## RhAl₅ in Amm2, +3% strain applied along the [010] axis
GGA-PBEsol results
lattice parameter a: 4.406 Å
b lattice parameter: 3.052 Å
cell parameter along the c axis: 13.70 Å
calculated density: 4.287 g/cm^3
average nearest-neighbor distance ⟨dNN⟩: 2.659 Å
smallest first-neighbour distance of aluminum: 2.604 Å

## MnCoNi₆ in P4/mmm
MACE-MPA-0 (machine-learned potential) results
elastic constant C44: 127.9 GPa

## FeI2 in P-3m1, -1.5% biaxial strain in the (0001) plane
LDA results
net magnetic moment μ: 0.00 μB per atom

## WS₂, 2D sheet, under an in-plane biaxial strain of -1%
HSE results
calculated band gap: 2.42 eV